When IrRuMgSb (F-43m, #216) is calculated with r2SCAN, the ε_2^inter(0.5 eV) is 29, the ε_2^inter(0.75 eV) is 63, the ε_2^inter(1 eV) is 34, the ε_2^inter(1.25 eV) is 28, the ε_2^inter(1.5 eV) is 22 and the ε_2^inter(2 eV) is 18.